Computed values

At the r²SCAN level, Bi4O4TeSe (#65) shows an orientationally averaged effective hole mass (harmonic average) of 0.431 mₑ.